First-principles data

crystal & space group & system & functional & energy relative to the P-6m2 order with 33% unlike pairs [meV/atom] \\
\hline
hexagonal Ga$_{2}$SeS & P$\bar{6}$m2 & P-6m2 order with 0% unlike pairs & PBE+D3(BJ) & -0.498 \\
In2SeS & P-3m1 & P3m1 order with 0% unlike pairs & MACE-MPA-0+D3(BJ) (machine-learned potential) & 1.920 \\